Compound & Case & Theory & Remark & Pd–Se nearest-neighbour bond length for charge 0 [Å] & Pd off-site displacement, q = 0 [Å] & Pd–Se nearest-neighbour bond length for charge -2 [Å] & Pd off-site displacement, q = -2 [Å] \\
\hline
clausthalite (PbSe) & palladium-on-lead substitution (Pd$_{\mathrm{Pb}}$) & DD-RSH-CAM & this charge state isn't settled & 2.56 & 0.01 & 2.54 & 1.61 \\